Computed values

HfMoN2 (space group P3m1) by DFT-LDA (remark: doubtful: it includes the strain energy of another functional's geometry) → formation energy from the elements -1.48 eV atom⁻¹